Simulation summary

lithium-substituted zincblende ZnO with a cation-site dopant fraction of 8.33% balanced by vacancies at 4.17% of the oxygen positions, zero stress, one Zn<sub>44</sub>Li<sub>4</sub>O<sub>46</sub> special quasirandom structure (SQS)
functional: LDA
remark: not checked against measurements
lattice constant a: 4.496 Å

heavily beryllium-doped GaAlAs<sub>2</sub> (P-4m2) with 12.5% aluminum-site substitution (1.4×10²¹ cm⁻³), chemically ordered alloy, periodic neutral impurities, r2SCAN lattice of the undoped host, spin-orbit coupling neglected
functional: r2SCAN
remark: not checked against measurements
ratio of doped to pristine band group velocity at the Fermi level, with supercell folding corrected for: 1.01
spectral weight of the band crossing E<sub>F</sub> after unfolding: 96 %
Be band character at E<sub>F</sub>: 1.9 %
contribution of the replaced host atom to the band at the Fermi surface before doping: 1.1 %